Computed values

- gas-phase reaction Si(CH3)3(N(CH3)2) + Si(NH2)(OSiH3)3 → Si(CH3)3(NHSi(OSiH3)3) + HN(CH3)2, second reactant: a molecular model of an amino group on oxide; surface modeled: silicon oxynitride: ωB97X-D3(BJ) reaction entropy change ΔS at 298 K and a pressure of 1 bar -27.2 J/(mol K), reaction zero-point energy change ΔE_ZPE 3.3 kJ mol⁻¹
- gas-phase reaction CH3CH2OH + Si(NH2)4 → NH3 + Si(NH2)3(OCH2CH3), second reactant: a molecular model of an amino group; surface modeled: silicon nitride: ωB97X-D3(BJ) reaction entropy change ΔS at 298 K and a pressure of 1 bar 5.8 J/(mol K), reaction zero-point energy change ΔE_ZPE -4.0 kJ mol⁻¹
- bimolecular gas-phase abstraction step SiH3 + Ta(CH3)3Cl2 → SiH3Cl + Ta(CH3)3Cl: ωB97X-D3(BJ) reaction entropy change ΔS at 298 K and a pressure of 1 bar 30.9 J/(mol K), reaction zero-point energy change ΔE_ZPE 2.1 kJ mol⁻¹
- gas-phase reaction Hf(CH3O)(MeCp)2(CH3) + cyclo[CH2SiH2CH2SiH2] → Hf(CH2SiH2CH2SiH2CH3)(CH3O)(MeCp)2, second reactant: a molecular model of a carbosilane ring of two Si; surface modeled: a low-k organosilicate: ωB97X-D3(BJ) reaction entropy change ΔS at 298 K and a pressure of 1 bar -186.0 J/(mol K), reaction zero-point energy change ΔE_ZPE 9.6 kJ mol⁻¹
- bimolecular gas-phase abstraction step NH2 + AlH(CH3)2 → NH3 + Al(CH3)2: ωB97X-D3(BJ) reaction entropy change ΔS at 298 K and a pressure of 1 bar -8.4 J/(mol K), reaction zero-point energy change ΔE_ZPE 20.9 kJ mol⁻¹
- vapor-phase conversion of NbF5 and Si2H6 into NbHF4 and SiH3SiH2F by exchange of ligands: ωB97X-D3(BJ) reaction entropy change ΔS at 298 K and a pressure of 1 bar 26.2 J/(mol K), reaction zero-point energy change ΔE_ZPE 1.9 kJ mol⁻¹
- the gas-phase ligand exchange WCl6 + Si2H6 → WHCl5 + SiH3SiH2Cl: ωB97X-D3(BJ) reaction entropy change ΔS at 298 K and a pressure of 1 bar 48.3 J/(mol K), reaction zero-point energy change ΔE_ZPE 5.3 kJ mol⁻¹
- vapor-phase conversion of TaI5 and Si2H6 into TaHI4 and SiH3SiH2I by exchange of ligands: ωB97X-D3(BJ) reaction entropy change ΔS at 298 K and a pressure of 1 bar 30.0 J/(mol K), reaction zero-point energy change ΔE_ZPE 2.3 kJ mol⁻¹
- the gas-phase reaction RuO4 + cyclo[NHSiH2NHSiH2] → RuO3(cyclo[NSiH2NHSiH2])(OH), second reactant: a molecular model of a silazane ring of two Si; surface modeled: silicon nitride: ωB97X-D3(BJ) (remark: a structure keeps a stray imaginary mode; a species has a lower, rearranged form) reaction entropy change ΔS at 298 K and a pressure of 1 bar -158.8 J/(mol K), reaction zero-point energy change ΔE_ZPE 7.1 kJ mol⁻¹
- the gas-phase oxidative addition Ni(PF3)3 + HI → NiHI(PF3)3: ωB97X-D3(BJ) (remark: the path may end in a higher isomer of the product) reaction entropy change ΔS at 298 K and a pressure of 1 bar -166.7 J/(mol K), reaction zero-point energy change ΔE_ZPE 10.6 kJ mol⁻¹
- HfCl4 + HCOOH → Hf(HCOO)Cl3 + HCl (gas-phase protonolysis): ωB97X-D3(BJ) reaction entropy change ΔS at 298 K and a pressure of 1 bar -8.8 J/(mol K), reaction zero-point energy change ΔE_ZPE -11.6 kJ mol⁻¹
- gas-phase reaction WF6 + SiH3OSiOSiH3 → W(SiF(OSiH3)2)F5, second reactant: a molecular model of a twofold Si, which is a silylene; surface modeled: silica: ωB97X-D3(BJ) reaction entropy change ΔS at 298 K and a pressure of 1 bar -161.0 J/(mol K), reaction zero-point energy change ΔE_ZPE 7.8 kJ mol⁻¹
- vapor-phase conversion of RhCl(PF3)2 and Al(CH3)3 into Rh(CH3)(PF3)2 and Al(CH3)2Cl by exchange of ligands: ωB97X-D3(BJ) reaction entropy change ΔS at 298 K and a pressure of 1 bar 9.5 J/(mol K), reaction zero-point energy change ΔE_ZPE 1.2 kJ mol⁻¹
- gas-phase oxidative addition Ir(EtCp)(CO) + H2 → IrH2(EtCp)(CO): ωB97X-D3(BJ) reaction entropy change ΔS at 298 K and a pressure of 1 bar -139.4 J/(mol K), reaction zero-point energy change ΔE_ZPE 21.5 kJ mol⁻¹
- gas-phase reaction of Ni(CO)3 with NH3 giving the oxidative-addition product NiH(NH2)(CO)3: ωB97X-D3(BJ) (remark: a species has a lower, rearranged form) reaction entropy change ΔS at 298 K and a pressure of 1 bar -132.2 J/(mol K), reaction zero-point energy change ΔE_ZPE -1.9 kJ mol⁻¹
- the gas-phase ligand exchange Ir(MeCp)(chd) + AlH3 → IrH(chd) + AlH2(MeCp), chd: 1,3-cyclohexadiene: ωB97X-D3(BJ) reaction entropy change ΔS at 298 K and a pressure of 1 bar 53.9 J/(mol K), reaction zero-point energy change ΔE_ZPE 1.4 kJ mol⁻¹
- gas-phase reaction HfCl4 + cyclo[OSiH2OSiH2OSiH2OSiH2] → Hf(OSiH2OSiH2OSiH2OSiH2Cl)Cl3, second reactant: a molecular model of a siloxane ring of four Si; surface modeled: silica: ωB97X-D3(BJ) (remark: the new group bends back onto the metal, which a surface may not allow) reaction entropy change ΔS at 298 K and a pressure of 1 bar -170.3 J/(mol K), reaction zero-point energy change ΔE_ZPE 3.7 kJ mol⁻¹
- TaF5 + CH3OH → Ta(CH3O)F4 + HF (gas-phase protonolysis): ωB97X-D3(BJ) reaction entropy change ΔS at 298 K and a pressure of 1 bar -4.3 J/(mol K), reaction zero-point energy change ΔE_ZPE -6.0 kJ mol⁻¹
- gas-phase abstraction MoHCp(CO)3 + H → MoCp(CO)3 + H2: ωB97X-D3(BJ) reaction entropy change ΔS at 298 K and a pressure of 1 bar 31.3 J/(mol K), reaction zero-point energy change ΔE_ZPE 4.6 kJ mol⁻¹
- gas-phase ligand exchange Ir(acac)(CO)2 + SiH3N(CH3)2 → Ir(N(CH3)2)(CO)2 + SiH3OC(CH3)(CHC(CH3)(O)), acac: acetylacetonate: ωB97X-D3(BJ) reaction entropy change ΔS at 298 K and a pressure of 1 bar 12.2 J/(mol K), reaction zero-point energy change ΔE_ZPE -0.2 kJ mol⁻¹
- vapor-phase SiH2 insertion into a bond of Si2H6 producing Si3H8: ωB97X-D3(BJ) reaction entropy change ΔS at 298 K and a pressure of 1 bar -139.1 J/(mol K), reaction zero-point energy change ΔE_ZPE 15.1 kJ mol⁻¹
- addition MoOF4(g) + SiH4(g) → MoH(SiH3O)F4(g): ωB97X-D3(BJ) reaction entropy change ΔS at 298 K and a pressure of 1 bar -134.0 J/(mol K), reaction zero-point energy change ΔE_ZPE 11.3 kJ mol⁻¹
- the gas-phase reaction RuO4 + SiH3OH → RuO3(OSiH3)(OH), second reactant: a molecular model of a lone silanol, in its smallest model; surface modeled: silica: ωB97X-D3(BJ) (remark: a species has a lower, rearranged form) reaction entropy change ΔS at 298 K and a pressure of 1 bar -159.1 J/(mol K), reaction zero-point energy change ΔE_ZPE 9.3 kJ mol⁻¹
- the gas-phase silylation Cu(iPr-amd) + SiH4 → Cu(SiH3) + HiPr-amd, HiPr-amd: N,N'-diisopropylacetamidine, iPr-amd: N,N'-diisopropylacetamidinate: ωB97X-D3(BJ) reaction entropy change ΔS at 298 K and a pressure of 1 bar 25.3 J/(mol K), reaction zero-point energy change ΔE_ZPE 11.9 kJ mol⁻¹